Computed values

With optB88-vdW//r²SCAN+rVV10, we obtain for the reaction MoOCl4 → MoOCl3* + Cl* at a full inhibitor layer of acetylacetone (enol) (bound by Hacac → C5H7O2* + ½ H2; 3.4 per nm²) on clean TiN(100) (1.78 nm² supercell) (remark: not checked against measurements; its electronic state is in doubt; the adsorbed precursor is ionized, so this holds only at about one per cell) an activation barrier from the adsorbed state of 1.65 eV.

With RPBE//r²SCAN+rVV10, we obtain for the reaction Si(nBu)(OH)3 → C4H11O3Si* + H* (by O-H scission; Si(nBu)(OH)3 = butyltrihydroxysilane) on clean W(110) (1.13 nm² supercell) (remark: r2SCAN+rVV10 missed its lab check on barriers; the adsorbed molecule has a nearly broken bond) an activation barrier from the adsorbed state of 0.35 eV.

Calculations on the reaction SiHCl* → SiH* + Cl* (decomposition of an adsorbed fragment; the group's Cl moves to a surface Ge atom that is three or more bonds from its site) bridging neighbouring atoms of two dimers in one row (Ge and Ge) on otherwise bare Si(001)-2×1 with a single-atomic-layer Ge termination (2.36 nm² surface cell) with RPBE//r²SCAN+rVV10 (remark: r2SCAN+rVV10 missed its lab check on barriers; a state with two lone dangling bonds may have a lower, spin-polarized form) yield a ΔE‡ (from the start of the path) of 1.00 eV and an activation energy for the back reaction of 0.68 eV.

Calculations on the reaction NH2* + phenol → OPh* + NH3 on amorphous Si3N4 with surface densities of 4.3 NH2 and 4.3 NH per nm² (1.16 nm² supercell) with ωB97M-V//r²SCAN+rVV10 (remark: r2SCAN+rVV10 missed its lab check on barriers; its edge-sharing tetrahedra may be unusually reactive; one patch of a glass that a learned potential made; the slab has a lower form) yield an activation barrier from the adsorbed state of 1.29 eV and a saddle-point energy relative to the isolated reactants of 0.19 eV.

Calculations on the etch step (*O)2SnF2 + HF(g) + H2O(g) → (*O)SnF3···*OH + H2O(g) (HF adding across the Sn-O back bond, with H2O as the proton's relay; once the site has reacted with 1 HF; Sn in place of the reacting Si atom; the site also has a dative bond to *OH) on α-cristobalite SiO2 cut along the (101) plane and hydroxylated to 4.9 Q³ Si–OH groups per nm² (1.63 nm² surface cell) with rev-vdW-DF2//r²SCAN+rVV10 (remark: r2SCAN+rVV10 missed its lab check on barriers; a barrierless path may exist; a higher saddle may lie on the way; the saddle covers only a later part of the step) yield an E_act (measured from the beginning of the reaction pathway) of 0.42 eV, a ΔETS vs. isolated reactants of -1.19 eV and a max(E_later − E_earlier) over all pairs of states on the reaction pathway, desorption included of 0.89 eV.

With HSE06-D3(BJ)//r²SCAN+rVV10 with a ωB97M-V cluster correction, we obtain for the etch step (*Si)2(*SiF)SnF + HF(g) → (*Si)(*SiF)SnF2 + *SiH (HF breaking the Sn-Si back bond; Sn in place of the reacting Si atom) on F-Si(100) surface (2×1, 1 F on each dimer atom) (1.18 nm² surface cell) (remark: r2SCAN+rVV10 missed its lab check on barriers) an activation energy from the adsorbed state of 1.90 eV, a ΔETS vs. isolated reactants of 1.31 eV and an energy barrier for the reverse reaction of 1.12 eV.

Calculations on the reaction O-H* + Sn(iPr)(NMe2)3 → O-Sn(iPr)(NMe2)2* + HNMe2 (first ligand exchange) on hydroxylated wurtzite ZnO(0001), OH_br density = 5.6 nm⁻² (br = bridging) (1.08 nm² surface cell) with RPBE//r²SCAN+rVV10 (remark: r2SCAN+rVV10 missed its lab check on barriers; the polar slab has an unscreened field) yield an activation energy from the adsorbed state of -0.03 eV, an energy of the transition state above the separated reactants of 0.62 eV, an activation energy of the reverse reaction starting from the adsorbed products of 0.46 eV and a max(Ej − Ei) over all states i and later states j of the reaction path, including the desorbed state of 0.65 eV.

Calculations on the reaction O-H* + SiMe3(NMe2) → O-SiMe3* + HNMe2 (SiMe3(NMe2) = (dimethylamino)trimethylsilane) on a-Al2O3 with an OH site density of 7.2 sites/nm² (1.11 nm² supercell) with r²SCAN+rVV10 (remark: this method missed its lab check on barriers; a higher saddle may lie on the way; one patch of a glass that a learned potential made; the saddle may be that of another motion; the slab has a lower form) yield an activation barrier from the adsorbed state of 0.79 eV and a saddle-point energy relative to the isolated reactants of -0.39 eV.

With HSE06-D3(BJ)//r²SCAN+rVV10, we obtain for the reaction MoO2Cl2 → MoO2Cl* + Cl* on hydroxylated m-ZrO2(-111) slab carrying 4.5 bridging OH per nm² (1.33 nm² supercell) (remark: r2SCAN+rVV10 missed its lab check on barriers; includes a rearrangement of the surface; other bonds change too) an activation barrier from the adsorbed state of 0.51 eV.

Calculations on the ligand transfer F* + HBr → Br* + HF, which hands Br to the added Al atom (originally bonded to 5 F) on α-AlF3(01-12) with one added AlF3 unit (1.92 nm² cell) with ωB97M-V//r²SCAN+rVV10 (remark: r2SCAN+rVV10 missed its lab check on barriers; the barrier may be largely the molecule's release from another site) yield an activation energy from the adsorbed state of 1.56 eV, a ΔETS (relative to the separated reactants) of 0.72 eV and an Ea,rev (from the adsorbed products) of 0.63 eV.

With rev-vdW-DF2//r²SCAN+rVV10, we obtain for the reaction SiH3CH3(g) → SiH2CH3* + H* (dissociative adsorption) at two bonded surface atoms (bare Ge and bare Ge) on otherwise H-covered Ge(110) (1.36 nm² cell) (remark: r2SCAN+rVV10 missed its lab check on barriers) an activation energy from the adsorbed state of 0.86 eV, an energy of the transition state above the separated reactants of 0.51 eV, an activation energy for the back reaction of 1.77 eV and a max(Ej − Ei) over all states i and later states j of the reaction path of 0.86 eV.

Calculations on the etch step *ReO3 + *F → ReO3F(g) (the Re is an adatom, and takes F from the terrace) on Re(0001) bearing 1.0 terrace F per nm² (1.05 nm² surface cell) with rev-vdW-DF2//r²SCAN+rVV10 (remark: not checked against measurements) yield a kinetic barrier of 0.82 eV and a largest cumulative energy rise from any state to a later one on the reaction and desorption pathway of 2.60 eV.

With RPBE//r²SCAN+rVV10, we obtain for the reaction Ru(tmm)(CO)3 → C7H5O3Ru* + H* (by C-H scission, on the surface's metal atoms; Ru(tmm)(CO)3 = tricarbonyl(trimethylenemethane)ruthenium) on O-precovered Ru(0001) (θ = 0.25 ML, hcp hollows, 2×2 structure) (1.01 nm² supercell) (remark: r2SCAN+rVV10 missed its lab check on barriers) an activation barrier from the adsorbed state of 1.24 eV and a saddle-point energy relative to the isolated reactants of 1.12 eV.

Calculations on the ligand transfer O* + COCl2 → O-COCl* + Cl*, which hands Cl to a top Ga atom (originally bonded to 3 O) on clean β-Ga2O3(010) (1.37 nm² surface cell) with ωB97M-V//r²SCAN+rVV10 (remark: not checked against measurements; the surface is metastable, as it has a lower form) yield an activation energy from the adsorbed state of 0.38 eV, a ΔETS (relative to the separated reactants) of -0.63 eV, an energy barrier for the back reaction of 2.46 eV and a largest cumulative energy rise between any state and a later one on the reaction pathway of 0.38 eV.

With rev-vdW-DF2//r²SCAN+rVV10, we obtain for the etch step (*C)3Si(OH) + HF(g) → (*C)3SiF + H2O(g) (HF replacing OH) on OH-terminated 4H-SiC(0001) (one OH per surface Si atom) (0.98 nm² surface cell) (remark: r2SCAN+rVV10 missed its lab check on barriers; on the hexagonally stacked one of this polytype's two terraces) an activation energy from the adsorbed state of 1.52 eV, a ΔETS vs. isolated reactants of 1.02 eV and a reverse barrier height measured from the adsorbed product state of 1.60 eV.

Calculations on the reaction O-H* + MoCl5 → O-MoCl4* + HCl (with that O pulled off the surface) on amorphous MoO3 with 4.1 OH per nm² (a model of molybdenum's native oxide) (1.46 nm² cell) with rev-vdW-DF2//r²SCAN+rVV10 (remark: r2SCAN+rVV10 missed its lab check on barriers; from a constrained structure, not a true saddle; one patch of a glass that a learned potential made) yield an activation barrier from the adsorbed state of 0.79 eV and a saddle-point energy relative to the isolated reactants of -0.22 eV.